According to HSE06, a Cr atom occupying a Zr lattice site in monoclinic zirconia (charge 0, spin 1, about C1 symmetry, nucleus: O with 1 Cr at 1.88 Å and 2 Zr at 2.08 Å, 1.88 Å from the atom with the most spin) has an isotropic part of the ¹⁷O hyperfine tensor of 1.26 MHz, an axial component of the ¹⁷O hyperfine tensor, (A∥ − A_iso)/2 of 4.08 MHz, an oxygen-17 quadrupole coupling constant (QCC) of -3.50 MHz, an electric field gradient asymmetry parameter of 0.48, a Voronoi spin population of the atom of 0.017 electrons and an atomic p spin population ρp (PAW sphere) of 0.001 electrons.

At the PBEsol on HSE06 geometries level, a C atom occupying an O lattice site adjacent to a F atom occupying an O lattice site in o-hafnium oxide in Pca2_1 (charge +2, spin 1/2, on the O site with 3 Hf at a mean 2.10 Å and the O site with 3 Hf at a mean 2.10 Å, about C1 symmetry, nucleus: O with 1 C at 1.43 Å and 2 Hf at 2.06 to 2.19 Å, 1.43 Å from the atom with the most spin) (remark: the electron may be partly the host's own) shows an isotropic part of the ¹⁷O hyperfine tensor of -8.83 MHz, an axial component of the ¹⁷O hyperfine tensor, (A∥ − A_iso)/2 of -24.0 MHz, an oxygen-17 quadrupole coupling constant (QCC) of -6.33 MHz and a Voronoi spin population of the atom of 0.145 electrons.

According to r2SCAN on HSE06 geometries, a C atom occupying an Al lattice site adjacent to a La atom occupying an Al lattice site in α-alumina (charge -2, spin 1/2, about C1 symmetry, nucleus: O with 1 C at 1.41 Å, 2 Al at 1.87 to 1.91 Å and 1 La at 2.19 Å, 1.41 Å from the atom with the most spin) (remark: in a test radical the isotropic part was over 25% off the all-electron value) has an isotropic part of the ¹⁷O hyperfine tensor of -19.9 MHz and an axial component of the ¹⁷O hyperfine tensor, (A∥ − A_iso)/2 of -9.57 MHz.

At the PBEsol on HSE06 geometries level, a Hf atom occupying a Ge lattice site in α-quartz germanium dioxide (charge +1, spin 1/2, about C1 symmetry, nucleus: O with 2 Ge at 1.75 Å, 2.91 Å from the atom with the most spin) shows an isotropic part of the ¹⁷O hyperfine tensor of -6.40 MHz, an axial component of the ¹⁷O hyperfine tensor, (A∥ − A_iso)/2 of -8.06 MHz, an oxygen-17 quadrupole coupling constant (QCC) of -6.81 MHz and a Voronoi spin population of the atom of 0.051 electrons.

According to PBEsol on HSE06 geometries, Re on Ti's site in rutile TiO2 in P42/mnm (charge 0, spin 3/2, about D2h symmetry, nucleus: O with 2 Ti at 1.95 Å and 1 Re at 2.00 Å, 2.0 Å from the atom with the most spin, mean of 4 alike) has an isotropic part of the ¹⁷O hyperfine tensor of 0.98 MHz, an axial component of the ¹⁷O hyperfine tensor, (A∥ − A_iso)/2 of 2.15 MHz and a Voronoi spin population of the atom of 0.100 electrons.

According to HSE06, a F atom occupying an O lattice site adjacent to a F atom occupying an O lattice site in hafnium silicate (HfSiO4) in I4_1/amd (charge +1, spin 1/2, about C2 symmetry, nucleus: O with 1 Si at 1.63 Å and 2 Hf at 2.13 to 2.31 Å, 3.22 Å from the atom with the most spin, mean of 2 alike) (remark: this charge is never the stable one) has an isotropic part of the ¹⁷O hyperfine tensor of -5.39 MHz, an axial component of the ¹⁷O hyperfine tensor, (A∥ − A_iso)/2 of -1.27 MHz, a Voronoi spin population of the atom of 0.014 electrons, a s-orbital spin population in the atom's PAW sphere of 0.001 electrons and an atomic p spin population ρp (PAW sphere) of 0.004 electrons.

At the HSE06 level, a N atom occupying an O lattice site adjacent to a N atom occupying an O lattice site in zirconium silicate (ZrSiO4) in I4_1/amd (charge -1, spin 1/2, about C1 symmetry, nucleus: O with 1 Si at 1.62 Å and 2 Zr at 2.21 to 2.24 Å, 2.87 Å from the atom with the most spin) (remark: this charge is never the stable one) shows an isotropic part of the ¹⁷O hyperfine tensor of -8.08 MHz, an axial component of the ¹⁷O hyperfine tensor, (A∥ − A_iso)/2 of -2.71 MHz, a Voronoi spin population of the atom of 0.015 electrons, a s-orbital spin population in the atom's PAW sphere of 0.001 electrons and an atomic p spin population ρp (PAW sphere) of 0.012 electrons.

According to PBEsol on HSE06 geometries, a Sc atom occupying a Mg lattice site adjacent to a Sc atom occupying a Mg lattice site in magnesium oxide (MgO) (charge 0, spin 1, about D2h symmetry, nucleus: O with 6 Mg at 2.06 to 2.11 Å, 4.77 Å from the atom with the most spin, mean of 4 alike) has an isotropic part of the ¹⁷O hyperfine tensor of -1.82 MHz, an axial component of the ¹⁷O hyperfine tensor, (A∥ − A_iso)/2 of -0.07 MHz, an oxygen-17 quadrupole coupling constant (QCC) of 0.14 MHz and a Voronoi spin population of the atom of 0.001 electrons.

At the DD-PBE0 on HSE06 geometries level, the K interstitial in low quartz (silica) (charge 0, spin 1/2, about C1 symmetry, nucleus: O with 2 Si at 1.61 to 1.74 Å and 1 K at 2.40 Å, 1.74 Å from the atom with the most spin) (remark: this charge is never the stable one) shows an isotropic part of the ¹⁷O hyperfine tensor of -31.5 MHz, an axial component of the ¹⁷O hyperfine tensor, (A∥ − A_iso)/2 of -2.62 MHz, an oxygen-17 quadrupole coupling constant (QCC) of -6.36 MHz and a Voronoi spin population of the atom of 0.023 electrons.

According to DD-PBE0 on HSE06 geometries, Al on Zr's site next to W on Hf's site in HfZrO4 in Pc (polar orthorhombic phase, Hf and Zr in alternate (001) planes, charge 0, spin 1/2, about C1 symmetry, nucleus: O with 1 W at 1.97 Å, 1 Hf at 2.19 Å and 1 Zr at 2.26 Å, 1.97 Å from the atom with the most spin) has an isotropic part of the ¹⁷O hyperfine tensor of 1.01 MHz, an axial component of the ¹⁷O hyperfine tensor, (A∥ − A_iso)/2 of -5.66 MHz, an oxygen-17 quadrupole coupling constant (QCC) of 2.96 MHz and a Voronoi spin population of the atom of 0.041 electrons.

According to PBEsol on HSE06 geometries, a Fe atom occupying a La lattice site in hexagonal lanthanum oxide (charge +2, spin 7/2, about Cs symmetry, nucleus: O with 5 La at 2.64 to 2.78 Å and 3 O at 2.66 to 3.02 Å, 3.28 Å from the atom with the most spin, mean of 2 alike) (remark: not a gapped ground state in this method) has an isotropic part of the ¹⁷O hyperfine tensor of -3.75 MHz, an axial component of the ¹⁷O hyperfine tensor, (A∥ − A_iso)/2 of -12.5 MHz, an oxygen-17 quadrupole coupling constant (QCC) of -9.84 MHz and a Voronoi spin population of the atom of 0.606 electrons.

According to DD-PBE0 on HSE06 geometries, a F atom occupying an O lattice site adjacent to a Fe atom occupying a Ga lattice site in beta-gallium oxide in C2/m (charge 0, spin 2, on the O site with 3 Ga at a mean 1.91 Å and the Ga site with 6 O at a mean 2.00 Å, about C1 symmetry, nucleus: O with 2 Ga at 1.81 to 1.82 Å and 1 Fe at 1.98 Å, 1.98 Å from the atom with the most spin) has an isotropic part of the ¹⁷O hyperfine tensor of -12.2 MHz, an axial component of the ¹⁷O hyperfine tensor, (A∥ − A_iso)/2 of -1.07 MHz, an oxygen-17 quadrupole coupling constant (QCC) of 5.92 MHz and a Voronoi spin population of the atom of 0.061 electrons.

According to HSE06, a Zn atom occupying a Sn lattice site adjacent to an O-site vacancy in rutile tin dioxide (charge +1, spin 1/2, about Cs symmetry, nucleus: O with 2 Sn at 2.15 to 2.17 Å and 1 Zn at 2.30 Å, with the most spin) has an isotropic part of the ¹⁷O hyperfine tensor of -51.4 MHz, an axial component of the ¹⁷O hyperfine tensor, (A∥ − A_iso)/2 of -134 MHz, an oxygen-17 quadrupole coupling constant (QCC) of -13.9 MHz, an electric field gradient asymmetry parameter of 0.38, a Voronoi spin population of the atom of 0.922 electrons and a s-orbital spin population in the atom's PAW sphere of 0.013 electrons.

According to r2SCAN on HSE06 geometries, an O self-interstitial adjacent to an O self-interstitial in bixbyite yttrium oxide (charge -1, spin 1/2, about C1 symmetry, nucleus: O with 4 Y at 2.22 to 2.29 Å, 2.78 Å from the atom with the most spin) (remark: this charge is never the stable one; in a test radical the isotropic part was over 25% off the all-electron value) has an isotropic part of the ¹⁷O hyperfine tensor of -7.04 MHz and an axial component of the ¹⁷O hyperfine tensor, (A∥ − A_iso)/2 of -6.05 MHz.